DFT results

r2SCAN+rVV10 with HSE06 band edges run on gallium aluminum antimonide GaAl2Sb3 (space group Cc, monoclinic), substitutional Fe impurity at the Ga site finished: number of unpaired electrons in the 0 charge state = 5, number of unpaired electrons in the -1 charge state = 4, number of unpaired electrons in the -2 charge state = 3
r2SCAN with HSE06 band edges run on lanthanum aluminum oxide La3AlO6 (space group Cmc21, orthorhombic), substitutional Fe impurity at the Al site finished: number of unpaired electrons in the -3 charge state = 2